DFT results

Compound & Symmetry & Method & Average nearest-neighbor distance at the 6-coordinate Cd site [Å] \\
\hline
Cd7Se6Te & C2/m & r²SCAN & 2.881 \\